Simulation summary

According to r²SCAN-D4/SMD//B3LYP-D4, the attack of the HO2⁻ anion on the Si-N bond of the silicon nitride model cluster Si(NHSiH3)3-NH2 in aqueous solution, cleaving it with the O-O bond of the anion preserved (3 additional explicit water molecules, 1 M etchant, associative mechanism) (remark: this method missed its lab check; the change with temperature is unreliable; ωB97M-V's Si-N barriers are far below those from measured etch rates) has a log10(k_Eyring/s⁻¹) per bond at 80 °C with 1 mol/L etchant of 5.9. According to HSE06 ΔSCF on r²SCAN+rVV10 geometries, a Si atom (in a molecule with no bond to the surface; bonded to 4 C) of intact adsorbed SiMe4 on bare amorphous InGaZnO4 (coverage 0.86 per nm²) (remark: not checked against measurements; one small patch, and a learned potential made the glass) has a core-level Si 2p3/2 binding-energy shift (relative to Si bonded to 4 C in gaseous SiMe4) of 0.52 eV. According to RPBE//r²SCAN+rVV10, the reaction H2S(g) → SH* + H* (dissociative adsorption) at the two atoms of one dimer (bare As and bare As) on clean AlAs(001)-c(4×4)β (the dimer is the middle one of its block, 1.28 nm² cell) (remark: not checked against measurements) has an energy of adsorption of the unreacted species (exothermic taken as negative) of 0.11 eV and a reaction energy ΔE (separated reactants → product) of 1.23 eV. According to r2SCAN meta-GGA, the oxygen interstitial (O_i) in niobium (space group Im-3m, No. 229) (108 atoms in the defect-free supercell) has a Bader charge on O of -1.38 e, a minimum O-Nb distance of 2.05 angstrom, a number of nearest neighbors of the O atom of 6, a trace of the relaxation volume tensor of 6.9 Å^3, a minimum principal value of the elastic dipole tensor Pij of 5.2 eV and an intermediate eigenvalue of the elastic dipole tensor of 5.2 eV. According to DFT (PBEsol), the band of the C-C stretch of CH bonded to two C (mixed with the C-C stretch of CH bonded to two C and Cu; bend of CH bonded to two C and Cu; one mode per cell) at the reacting site after the step RuCp2 → Ru(C5H5)* + C5H5* on clean Cu(111) surface (A_cell = 0.9 nm²) (remark: such values missed their lab check in r2SCAN+rVV10; the product may have lower forms) has a ν̃_harm of 1321 cm^-1. According to r2SCAN meta-GGA, H_i in a-In-Sn-Zn-O (In:Sn:Zn = 4:1:1) (charge -1, hydroxyl configuration, O coordinated to Sn at 2.08 Å and In at 2.20 Å, second-nearest O to H at 1.57 Å) (remark: a learned potential made the glass; this method's wavenumbers just missed their lab check) has a harmonic ν(O-H) of 2390 cm^-1, a d(O–H) of 1.036 angstrom and a Bader charge of H of 0.62 e. At the r2SCAN meta-GGA level, vacancy-mediated hafnium diffusion in molybdenum monocarbide (space group P-6m2, No. 187) (on the Mo sublattice, in a pair with one Mo vacancy) (remark: not checked against measurements) shows an Eb(solute–vacancy), with Eb > 0 for attraction of 0.47 eV. According to r²SCAN+rVV10, a surface Si atom (bonded to Si and 2 Ge, and to Cl of the adsorbate; 0.7 Å below the adsorbate-free surface's top heavy atom) beside intact adsorbed HfCl4 on uncovered (100) face of Si0.5Ge0.5, reconstructed into asymmetric dimers with primitive (2×2) periodicity (surface concentration Γ = 0.82 nm⁻²) (remark: one random arrangement of the alloy) has an interatomic distance between bonded Si atoms of 2.33 angstrom, a smallest bonded Si–Ge distance of 2.39 angstrom, a max. Si-Ge bond distance of 2.46 angstrom and a Si–Cl(ads) bond length of 2.31 angstrom. At the LAK on r²SCAN geometries level, a Zn atom (bonded to 4 O at 1.92 to 2.00 Å) (the 2nd highest in coupling of 3 such) in amorphous InZnO_x (In/Zn = 1/5) (defect-free, melt-quenched sample 6) (remark: such values missed their lab check; a learned potential made the glass) shows a nuclear quadrupole coupling constant C_Q of ⁶⁷Zn of -13.0 MHz. At the HSE06 hybrid DFT level, the tin–vacancy pair moving on the silicon sublattice in 3C-silicon carbide (path: the lowest for long-range travel, charge +1) (remark: not checked against measurements) shows a migration barrier Em of 8.01 eV, a volume of migration, defined as +∂Em/∂p of 13.0 Å^3, a strain derivative of the migration barrier for biaxial strain in the (001) plane (tensile positive), minimum over orientations of -462 meV/%, a dE_m/dε for in-plane biaxial strain, (001) plane (ε > 0 in tension, max. over orientations) of 30 meV/%, a lower limit over orientations of the slope of hopping barrier versus tensile strain, uniaxial loading along [110] of -256 meV/% and a (∂Em/∂ε)_max over orientations, uniaxial stress along [110], tension positive of 21 meV/%. At the HSE06 hybrid DFT level, yttrium replacing germanium complexed with a vacant oxygen site (Y_Ge–Va_O) in hexagonal germanium dioxide (charge 0, spin 1/2, about C1 symmetry, nucleus: O with 2 Ge at 1.79 to 1.82 Å and 1 Y at 2.62 Å, part of the defect, 1.82 Å from the atom with the most spin) (remark: this charge is never the stable one) shows an oxygen-17 hyperfine interaction tensor eigenvalue closest to zero of -35.4 MHz, an oxygen-17 hyperfine interaction tensor eigenvalue with the middle absolute value of -36.8 MHz, a largest-magnitude principal value of the ¹⁷O hyperfine tensor of -99.3 MHz and a core correction A1c to the ¹⁷O Fermi-contact hyperfine coupling of 16.9 MHz. According to r²SCAN+rVV10, Nb adatom on a free-standing 1H-WSe2 monolayer with a nearest-neighbour Se divacancy in the top layer (relaxed adsorption geometry, approach from above) has a Bader charge of Nb of 0.83 e, an atomic moment of niobium by Hirshfeld analysis of 0.26 μB, a total magnetic moment of 1 μB, a minimum Nb–W distance of 2.52 angstrom and a minimum Nb–Se distance of 2.75 angstrom. At the RPBE level, diffusion of the interstitial F along the (101) twin boundary in MnP-type NiSi (remark: not checked against measurements; a path might leave an antisite behind; some host atoms leave their sites in the lowest form) shows a barrier height for diffusive migration along [010] of 1.35 eV, a barrier height for diffusive migration along [-101] of 1.40 eV, a migration barrier along the easiest direction, referenced to bulk of 0.75 eV and a migration barrier in the easiest direction minus the bulk's, plus the segregation energy of -1.47 eV. At the RPBE ΔSCF on r²SCAN+rVV10 geometries level, a C atom (in C4H12N2Ti; bonded to 3 H and N; one of 4 alike) of the adsorbed product of the step Ti(NMe2)3* → Ti(NMe2)2* + NMe2* (earlier: Ti(NMe2)4 dissociates at its bond to NMe2) on clean W(110) surface (surface concentration Γ = 0.88 nm⁻²) (remark: its lab check passed, but had no case like this; the product may have lower forms) shows an EB(C 1s) (EF = 0, calibrated to one experimental line) of 285.46 eV. At the PBEsol on HSE06 geometries level, indium at a substitutional site complexed with selenium at a substitutional site (In_Si–Se_Si) in diamond cubic silicon (space group Fd-3m, No. 227) (charge 0, spin 1/2, about C3v symmetry, nucleus: Si with 4 Si at 2.35 to 2.36 Å, 3.86 Å from the atom with the most spin, mean of 3 alike) (remark: probably depends on the cell's size; the isotropic part lacks core polarization) shows a Si-29 contact hyperfine constant of -10.6 MHz and a b(²⁹Si) (A∥ = a + 2b) of -0.61 MHz. At the r2SCAN meta-GGA level, a Zn atom (bonded to 4 O; 3.74 Å from the defect) at interstitial H (charge -1; as H on metal; nearest metals Zn at 1.7 Å, Zn at 1.8 Å, Zn at 1.9 Å, Zn at 2.6 Å and Zn at 3.3 Å) in amorphous GaZnO_x (Ga/Zn = 1/2) (remark: not checked against measurements; a learned potential made the glass; usually not the lowest form at this charge; without the cell's charged background, about 0.2 eV higher per unit of positive charge; with the core hole its sign may differ) shows an initial-state Zn 1s core-level binding energy shift relative to the Zn average in the defect-free film of -0.49 eV and an initial-state contribution to the Zn 1s binding energy shift, referenced to the same atom with no defect present of -0.07 eV.